First-principles data

r²SCAN+D3(BJ) predicts that carbon dioxide (space group Pbcn) (P = 0.5 GPa) has a mean electron mass of 0.71 m_e.